DFT results

Al₅As₃Se₃ (Cm)
functional: r2SCAN+rVV10
density ρ: 3.80 g/cm³
ΔE vs. competing phases: 21 meV per atom
cohesive energy per atom: 4.04 eV per atom

Ag₂Al₂Be₃MgTe₈ (P1)
functional: r2SCAN+rVV10
density ρ: 5.07 g/cm³
cohesive energy per atom: 3.43 eV per atom

Nb₅O₁₀Rb₂Ti₂ (I4/mmm)
functional: r2SCAN meta-GGA
density ρ: 5.53 g/cm³
ΔE vs. competing phases: 65 meV per atom
cohesive energy per atom: 6.24 eV per atom
DOS(EF): 0.17 per eV per atom

Nb4Ge4Sb3Te (P4mm)
functional: r2SCAN meta-GGA
density ρ: 8.26 g/cm³
ΔE vs. competing phases: 47 meV per atom
cohesive energy per atom: 4.61 eV per atom
DOS(EF): 0.27 per eV per atom

AsBMg₃₁Se₃₁ (R3m)
functional: HSEsol
density ρ: 3.35 g/cm³
ΔE vs. competing phases: 75 meV per atom

NbMo7 (P4/mmm)
functional: r2SCAN meta-GGA
density ρ: 9.98 g/cm³
ΔE vs. competing phases: -1 meV per atom
cohesive energy per atom: 5.76 eV per atom
DOS(EF): 0.44 per eV per atom

FePtSi (Pnma)
functional: r2SCAN meta-GGA
density ρ: 11.24 g/cm³
ΔE vs. competing phases: 83 meV per atom
cohesive energy per atom: 5.43 eV per atom
DOS(EF): 0.31 per eV per atom

B2 GaRu (Pm3̄m)
functional: r2SCAN+rVV10
density ρ: 10.61 g/cm³
cohesive energy per atom: 5.20 eV per atom
DOS(EF): 0.864 per eV per atom

Ba₂S₂Se₂Zr (I4/mmm)
functional: r2SCAN meta-GGA
density ρ: 4.58 g/cm³
cohesive energy per atom: 5.02 eV per atom

NbO₃Ti (R3̄)
functional: r2SCAN+U
density ρ: 5.68 g/cm³
ΔE vs. competing phases: 149 meV per atom

As₄CsGe₂Ru₈Ta₇Te₂ (R3̄m)
functional: r2SCAN+rVV10
density ρ: 10.35 g/cm³
ΔE vs. competing phases: 110 meV per atom
cohesive energy per atom: 6.21 eV per atom
DOS(EF): 0.69 per eV per atom

CaCo₇Er₃Si₇ (P4/nmm)
functional: r2SCAN meta-GGA
density ρ: 7.11 g/cm³
ΔE vs. competing phases: 1 meV per atom
DOS(EF): 0.40 per eV per atom